Q: What does r²SCAN give for an O atom (bonded to 2 In and 2 Zn; 3.14 Å from the defect) at an O vacancy (charge 0; the missing O was bonded to 1 In and 3 Zn; nearest metals In at 1.5 Å, Zn at 1.8 Å, Zn at 1.9 Å, Zn at 2.6 Å and Zn at 3.0 Å) in amorphous phase of In-Ga-Zn-O with 5:1:6 cation stoichiometry (remark: such values missed their lab check; a learned potential made the glass)?
A: The C_Q (e²qQ/h) of ¹⁷O is 2.36 MHz and the EFG tensor asymmetry is 0.62.

Q: What does HSE give for Nᵢ in sapphire (aluminum(III) oxide) (charge +1, spin 1, about C1 symmetry, nucleus: O with 4 Al at 1.84 to 2.01 Å, 2.57 Å from the atom with the most spin) (remark: a lower, rearranged state exists; the ground state is unsure)?
A: The Np↑ − Np↓ in the atom's PAW sphere is 0.028 electrons.

Task: estimate the ωB97X-D3(BJ) result for gaseous MoF2⁺ (quartet, cation of: molybdenum difluoride).
Answer: centre-to-ligand Mo–F distance 1.804 angstrom and ∠F–Mo–F 128 deg

Q: What does r²SCAN give for an In atom (bonded to 6 O; 3.35 Å from the defect) at an O vacancy holding one H (charge -1; as H on metal; the missing O was bonded to 2 In, 1 Ga and 1 Zn; nearest metals Zn at 1.6 Å, Ga at 2.2 Å, In at 2.4 Å, Ga at 3.1 Å and In at 3.3 Å) in amorphous form of InGaZnO₄ (remark: such values missed their lab check, which had only other elements; a learned potential made the glass; metals trap two of the electrons, and in HSE06 such forms are almost never as stable as charge +1)?
A: The nuclear quadrupole interaction constant C_Q(¹¹⁵In) is -232 MHz and the EFG tensor asymmetry is 0.50.

Task: estimate the HSE06 on r2SCAN geometries result for a Ga atom (bonded to 4 O; to 5 O without the defect; 3.70 Å from the defect) at interstitial H (charge -1; as a hydroxyl; nearest metals Zn at 2.4 Å, Ga at 2.4 Å, Ga at 2.9 Å, Ga at 3.1 Å and Ga at 3.6 Å) in amorphous Ga-Zn oxide (Ga:Zn = 5:1) (remark: such values missed their lab check; a learned potential made the glass; metals trap two of the electrons, and in HSE06 such forms are almost never as stable as charge +1; includes a lasting rearrangement of the glass).
Answer: ⁷¹Ga quadrupole coupling constant (C_Q) -19.7 MHz

Q: What does rev-vdW-DF2 give for gamma-TiH in P42/mmc?
A: The top of the phonon spectrum, neglecting LO/TO splitting is 1451 cm^-1, the ZPE is 0.142 eV atom⁻¹ and the S_vib at 298 K per mole of formula units is 30.3 J/(mol K).

Task: estimate the r2SCAN+rVV10 result for one H2 molecule in non-crystalline SiOCN with 11 atom % H (represented by Si₄₀O₄₀N₁₈C₁₀H₁₄) (bottleneck ring of one model cell (8 Si, 2 C, 1 N, 5 O), center-to-nearest-atom distance 2.1 Å in the undisturbed glass, minimum contact distance 2.16 Å (H···O)) (remark: the glass is a bond-switching model).
Answer: diffusion jump length λ 5.9 angstrom, maximum host-atom displacement between the endpoints of the migration step 0.1 angstrom, saddle-point energy of that single hop relative to its higher-energy endpoint (lower-precision settings) 0.25 eV and barrier height of that single hop above the lower of its two minima, at coarser numerical settings 0.47 eV

Q: What does PBE0-D3(BJ)/SMD//B3LYP-D4 with no outer waters give for C₃H₄N₂ binding to [Fe(H₂O)₆]²⁺ in water (giving [Fe(C₃H₄N₂)(H₂O)₅]²⁺ + H₂O) (ligand, in any protonation state: imidazole) (remark: the same calculation in ωB97M-V/SMD missed its lab check; the method's mean absolute error on like measurements is 8.8 log units)?
A: The log10 of the complex formation constant at 25 °C is 3.3.

Q: What does ωB97M-V//ωB97X-D3(BJ) give for dissociative electron capture by gaseous FeH(CO)₃ to form the FeH(CO)₂⁻ anion and neutral CO (remark: not checked against measurements; the double hybrid and the other functionals disagree; spin-contaminated)?
A: The thermodynamic threshold (T = 0 K) is -0.18 eV.

Task: estimate the HISS result for interstitial O near the interface of amorphous HfO2 on amorphous InGaZnO4 (0.5 Å into the amorphous HfO2 from interface 1, bonded to 1 O + 1 Zn at charge +2, bonded to 1 Hf + 1 In + 1 Zn at charge -2, Fermi level at the VBM of amorphous InGaZnO4, against O2 molecules) (remark: one site in one model; a broken-symmetry spin state; its depth differs with its charge; not checked against measurements).
Answer: E^f (q = +2) -2.15 eV

Q: What does optB88-vdW//r2SCAN+rVV10 give for the reaction acetone → C3H5O* + H* (by C-H scission) on bare Mo(110) slab (slab cell with a surface area of 1.12 nm²) (remark: r2SCAN+rVV10 missed its lab check on barriers; the adsorbed molecule has a nearly broken bond)?
A: The activation energy Ea referenced to the adsorbed state is 0.52 eV.

Q: What does HSE06 ΔSCF on r2SCAN+rVV10 geometries give for an O atom (bonded to 2 Si of the surface) of reacted N2O (split into N2 (with no bond to the surface) and O (on Si)) on 2×1-reconstructed Si(100) slab with both atoms of every dimer singly H-terminated (θ = 0.85 nm⁻²) (remark: other products may be lower)?
A: The O 1s binding energy (referenced to the vacuum level of the adsorbate-free surface, calibrated to one measured line) is 535.90 eV.